Calculated properties

- amorphous phase of InGaZnO4 (3 K/ps quench), Ga atom (bonded to 4 O at 1.84 to 1.87 Å), non-defective cell, melt-quench realization 3: r2SCAN with semicore states (remark: such values missed their lab check; a learned potential made the glass; the sign means little, as η is near 1) ⁷¹Ga quadrupolar coupling constant C_Q -16.2 MHz